Calculated properties

ωB97M-V/SMD//B3LYP-D4 predicts that the reaction of H<sub>2</sub>O<sub>2</sub> with YF<sub>2</sub>(H<sub>2</sub>O)–OY(OH)<sub>2</sub>(H<sub>2</sub>O) (model compound for Y<sub>2</sub>O<sub>3</sub>) in water that cleaves the Y–O linkage but not the reagent's O–O bond (plus 3 explicit H2O, etchant conc. 1 M, route beginning with attachment of the incoming group to the metal) (remark: this method missed its lab check; includes the metal's uptake of water; the metal may hold too few waters; forms with a further bridge, which can be much lower, were left out) has a free energy of the pre-reaction complex with respect to the isolated reactants at 25 °C of -79.7 kJ mol⁻¹, a ΔG of TS1 for Y-O bond formation at 25 °C with respect to the separate reactants of -72.2 kJ mol⁻¹, a Gibbs free energy of the first intermediate (bond intact, new non-water ligand on the metal) relative to the separated reactants at 25 °C of -83.2 kJ mol⁻¹, a free energy of intermediate 2, with the bond unbroken and a new non-aqua ligand on the metal centre, relative to the isolated reactants at 25 °C of -95.1 kJ mol⁻¹, a Gibbs energy ΔG at 25 °C of the third intermediate referenced to the separated reactants (uncleaved bond, new ligand other than water at the metal centre) of -97.8 kJ mol⁻¹ and a ΔG<sub>TS4</sub> relative to the sum of the isolated reactants (Y-O scission, T = 25 °C) of -54.0 kJ mol⁻¹.

LC-ωPBE-D3(BJ)/SMD//B3LYP-D4 predicts that the aqueous oxidation of the Si-H bond of Si-H at a corner of a ten-atom cage cut from silicon and capped with H, as on a (111) face (a cluster model of silicon) by H2O2 with HF (3 further explicit waters, etchant at 1 mol/L, its parts already together, one-step oxidation) (remark: this method missed its lab check) has a free energy of the pre-reaction complex with respect to the isolated reactants at 25 °C of 24.2 kJ mol⁻¹, a free energy barrier from the separated reactants at 25 °C for forming Si–O and H–O bonds and breaking Si–H and O–O bonds with transfer of 4 H of 166.7 kJ mol⁻¹ and a G(product complex) − G(separated reactants) at 25 °C of -386.6 kJ mol⁻¹.

PBE0-D3(BJ)/SMD//B3LYP-D4 predicts that Si-N bond scission by aqueous H<sub>3</sub>PO<sub>4</sub> in Si(NH<sub>2</sub>)<sub>2</sub>(OH)-NHSiH<sub>3</sub> (a model cluster for Si3N4) (plus 4 explicit H2O, etchant conc. 1 M, proceeding associatively) (remark: this method missed its lab check) has a free energy of the pre-reaction complex with respect to the isolated reactants at 25 °C of -12.0 kJ mol⁻¹, a free energy of intermediate 1 (adduct) at 25 °C with respect to the separated reactants of -41.1 kJ mol⁻¹, a TS2 free energy vs. free reactants (3 H transfers, 25 °C) of -32.4 kJ mol⁻¹, a relative free energy at 25 °C of the adduct formed as the second intermediate, with the sum of the isolated reactants set to zero of -66.5 kJ mol⁻¹, a TS3 free energy referenced to the free reactants (Si-O bond making, 25 °C) of -30.6 kJ mol⁻¹ and a Gibbs free energy change for forming the third intermediate (adduct) from the isolated reactants at 25 °C of -32.2 kJ mol⁻¹.

LC-ωPBE-D3(BJ)/SMD//B3LYP-D4 gives the splitting of Si(CH<sub>3</sub>)<sub>2</sub>(NH<sub>2</sub>)-NHSiH<sub>3</sub> (model cluster for SiCN) at its Si–N bond by the HF<sub>2</sub>⁻ anion together with the NH<sub>4</sub>⁺ cation in aqueous medium (with 3 extra water molecules treated explicitly, 1 mol L⁻¹ preassembled etchant, via an associative pathway) (remark: this method missed its lab check) a free energy of the pre-reaction complex with respect to the isolated reactants at 25 °C of 0.0 kJ mol⁻¹, a ΔG of TS1 for Si-F bond formation at 25 °C with respect to the separate reactants of 25.4 kJ mol⁻¹, a free energy of intermediate 1 (adduct) at 25 °C with respect to the separated reactants of -15.2 kJ mol⁻¹, a relative free energy at 25 °C of the adduct formed as the second intermediate, with the sum of the isolated reactants set to zero of 13.0 kJ mol⁻¹, a free energy at 25 °C of the third activated complex (cleavage of the Si-N bond) with the separated reactants taken as zero of 20.8 kJ mol⁻¹ and a G(product complex) − G(separated reactants) at 25 °C of -9.2 kJ mol⁻¹.